DFT results

## As16 Cd7 In6 Si4 (#217)
r2SCAN+rVV10 results
volume: 25 Å³/atom

## As5 Br1 Cl2 Ga5 H5 I2 (#31)
HSE06+D3 results
volume: 23 Å³/atom

## S1 Si1 Te1 (#14)
optB86b-vdW results
volume: 29 Å³/atom

## Cs1 Ga1 Te2 (#15)
r2SCAN+rVV10 results
volume: 40 Å³/atom